According to HSE06, an O vacancy (charge +1; the missing O was bonded to 1 In and 2 Zn; nearest metals Zn at 1.9 Å, Zn at 2.0 Å, In at 2.7 Å, Ga at 3.6 Å and Zn at 3.6 Å) in amorphous InGaZnO4 (cooled at 270 K/ps) (remark: not checked against measurements; a learned potential made the glass) has an E(q) − [E(q+1) + E(q−1)]/2 (positive means charge state q is never stable) of 0.24 eV.

According to HSE06 (relaxed in HSE06), amorphous indium gallium zinc oxide (In:Ga:Zn = 1:2:1 in atomic ratio) with interstitial oxygen (at a site where it rests at charge 0 as a peroxide ion, with O bonded to In at 2.14 Å, In at 2.20 Å, and O bonded to Zn at 2.01 Å, Zn at 2.21 Å, In at 2.25 Å) (remark: a learned potential made the glass; not checked against measurements, and a related check on crystals missed; the RPA puts such levels lower in energy; one site in one model) has a trap depth E_c − E_t (0/2-) of 0.80 eV.

According to HSE06, an O interstitial paired with Ti at the Hf position in ferroelectric orthorhombic HfO2 (ground-state structure at each charge state q) (remark: not checked against measurements) has a ΔE^f (q = 0, hydrostatic, ΔV/V_0 = -1.5%) of 79 meV, a ΔE^f (q = 0, hydrostatic, ΔV/V_0 = +1.5%) of -89 meV, a strain-induced shift in formation energy under -2% in-plane biaxial strain on (001), charge state q = 0 of -19 meV, a strain-induced shift in formation energy under +2% in-plane biaxial strain on (001), charge state q = 0 of -75 meV, a ΔE^f (q = 0, σ ∥ [100], ε = -1%) of 33 meV and a ΔE^f (q = 0, σ ∥ [100], ε = +1%) of -44 meV.

At the rev-vdW-DF2//r²SCAN+rVV10 level, the reaction O-SiH(NMe2)2* → O-SiH(NMeCH2)* + HNMe2 (hydrogen transfer between ligands; following O-H* + SiH(NMe2)3 → O-SiH(NMe2)2* + HNMe2; the grafted Si is bonded to one O of the surface) on hydroxylated α-cristobalite SiO2(101) with 4.9 single silanols per nm² (periodic surface cell, 1.63 nm²) (remark: not checked against measurements; other bonds change too) shows a reaction energy ΔE_r to the isolated products of 2.48 eV, a pre-desorption reaction energy (to adsorbed products) of 1.35 eV and an E_des (product) of 1.13 eV.

At the r²SCAN-D4//ωB97X-D3(BJ) level, the gas-phase dissociative ionization e⁻ + Si(iBu)F3 → SiF3⁺ + iBu + 2 e⁻ (remark: not checked against measurements) shows a minimum energy thermochemically required for the reaction at 0 K of 13.13 eV.

According to one-shot HSE06 on r²SCAN+rVV10 orbitals and geometries, an isolated slab of 6 cation layers cleaved from bulk rutile GeO2 (P42/mnm) along the (101) plane (biaxially strained by +2%, no adsorbates) (remark: not checked against measurements) has a surface energy (mean of both faces, relative to the equally strained crystal) of 1.40 J m-2, an energy relative to the bulk rutile (P42/mnm) phase without strain of 379.3 meV per cation and an energy of the equally strained crystal that it was cut from relative to the bulk rutile (P42/mnm) phase without strain of 28.1 meV per cation.

According to rev-vdW-DF2, SiClCH3* → CH3* + SiCl* on Si-terminated tetragonal WSi2(112) (remark: the surface itself rearranges; a much lower path may exist) has a C-Si separation at the saddle point for the dissociating bond of 2.11 Å, a rigid-slab imaginary frequency at the first-order saddle point, given as a positive number of 132 cm-1, a total net Bader charge of the adsorbed species in the TS geometry of -0.30 e and a zero-point energy contribution to the forward activation barrier of -0.04 eV.

At the BEEF-vdW on rescaled rev-vdW-DF2 geometries level, Ga substituting for one Ta atom at a depth of 4.0 Å in Al-terminated Al3Ta(110) (Ga moves off-site on relaxation) (remark: the same calculation in rev-vdW-DF2 missed its lab check on pure metals) shows a reaction energy of Ga-for-Ta substitution by GaH3 gas, with 3/2 H2(g) and solid Ta as by-products of 0.72 eV.

At the optB88-vdW//r²SCAN+rVV10 level, the reaction Ru(EtCp)(NC4H4) → C11H12NRu* + H* (by C-H scission; Ru(EtCp)(NC4H4) = (ethylcyclopentadienyl)(pyrrolyl)ruthenium) at a full inhibitor layer of butanethiol (bound by BuSH → C4H9S* + ½ H2; 5.7 per nm²), less one molecule per cell, on Ru(0001) (clean surface) (simulation cell cross-section 1.57 nm²) (remark: not checked against measurements; an unconfirmed saddle) shows a transition-state energy referenced to the reactants at infinite separation of 0.62 eV, a reaction barrier from the adsorbed state of 1.49 eV and an increase in TS energy caused by the inhibitor, relative to the uninhibited surface, each at its best site of 3.55 eV.

At the LC-ωPBE-D3(BJ)/SMD//B3LYP-D4 level, the aqueous cleavage of the Si-C bond of Si(OH)3-CH2SiH3 (a cluster model of SiC or SiCO) by F⁻ with NH4⁺ (explicit solvation by 3 extra waters, 1 molar etchant in preassociated form, associative channel) (remark: this method missed its lab check) shows a Gibbs free energy barrier at 25 °C (largest rise from the reactants or any preceding minimum) of 154.4 kJ/mol and a decadic logarithm of the Eyring–Polanyi rate per bond in s⁻¹ at 25 °C with the pre-formed etchant complex at 1 mol dm⁻³ of -14.3.

According to r2SCAN, an O atom (bonded to 2 In and 2 Zn; 3.28 Å from the defect) at an O vacancy (charge +2; the missing O was bonded to 2 In and 2 Zn; nearest metals Zn at 2.3 Å, In at 2.5 Å, In at 2.7 Å, Zn at 3.1 Å and Zn at 3.2 Å) in amorphous indium zinc oxide with an atomic In:Zn ratio of 1:1 (remark: not checked against measurements; a learned potential made the glass; without the cell's charged background, about 0.2 eV higher per unit of positive charge; with the core hole its sign may differ) has an O 1s BE shift (initial state only) vs. mean O BE of the defect-free film of 0.43 eV and an O 1s binding energy shift without final-state effects, relative to the same atom in the absence of the defect of 0.04 eV.

At the detailed balance with unit sticking on RPBE//rev-vdW-DF2 level, Mo(321) with adsorbed MoO2F2 (remark: the same calculation in rev-vdW-DF2 missed its lab check on binding energies; some starts fell apart, so it may be short-lived) shows a lg(k_des/s⁻¹) at T = 200 °C of -17.0, a lg(k_des/s⁻¹) at T = 300 °C of -10.8 and a lg(k_des/s⁻¹) at T = 400 °C of -6.5.

According to r2SCAN, CsCl-type IrAl(110) + 1 adsorbed Al atom per cell (slab cell with in-plane area A = 101 Å^2) (remark: not checked against measurements; a wider cell would probably scatter more) has a fraction of reflected electrons with conserved in-plane wavevector of 0.92 and a fraction of electrons undergoing interband reflection of 0.06.

According to r²SCAN+rVV10, adsorbed HfF4 on clean Cu2O(111) (0.81 intact molecules per nm²) (remark: distant slab atoms move, so it may depend on the cell's size; the surface is metastable, as it has a lower form) has a sum of the net atomic Bader charges over the adsorbate of -0.10 e and a vacuum energy level shift on adsorption of 0.26 eV.

According to LDA, Ruddlesden-Popper Sr3Ti2O7 with 2 Zr for Ti in 2 formula units (lowest arrangement found, stress-free, space group P21, the ideal Ruddlesden-Popper cell's axes a ≤ b, single domain at 0 K and fixed strain) (remark: the same calculation in r2SCAN+rVV10 missed its lab check; functionals disagree on whether it's polar; the cell is polar, so this may be a frozen ferroelectric's response) has a ΔD/(ε_0 ΔE) along b between E = ±1 MV/cm of 61.5, an induced polarization along b at 1 MV/cm (stiffer sense) of 4.97 μC cm⁻², an energy storage density at 1 MV/cm along b, in the stiffer direction of 2.43 J/cm³, an electric-field-induced polarisation under 1 MV/cm in the more polarisable sense of the b axis of 5.74 μC cm⁻² and a dielectric energy density at 1 MV/cm applied in the more easily polarised sense of the b axis of 2.88 J/cm³.

At the ωB97M-V/SMD//B3LYP-D4 level, the first transition state in the aqueous cleavage of the Si-O bond of SiF3-OSO2OH (a cluster model of SiO2 in sulfuric acid) by water (helped by H3PO4) (3 further explicit waters, etchant at 1 mol/L, associative path; at this point: Si-O forms) shows a Si-O Wiberg bond order (bond to the leaving group) of 0.71, an IAO atomic charge at the Si centre of 2.08 e, a charge of the departing O atom in the intrinsic atomic orbital basis of -0.96 e and a Wiberg bond order (WBO) of the forming silicon–oxygen bond of 0.21.